First-principles data

At the PBEsol level, ordered TlGaSe0.5Te1.5 (Pma2) shows a formation energy of -0.4 eV per atom. At the PBE level, Ge2O8ScTa (I-4) (same cell size and shape as ScZr2TaO8) shows a theoretical smallest direct gap of 2.678 eV. At the PBE0@PBE level, GeN2OSi (Cc) (biaxial ε∥ = +1.5%, (001) plane) shows a theoretical smallest direct gap of 5.693 eV. According to PBE, wurtzite GaAs (P63mc) (-1.2% biaxial strain in the (0001) plane) has an energy relative to the unstrained cell of 3.286 meV/atom and a mean in-plane stress, positive in tension of -1.894 GPa.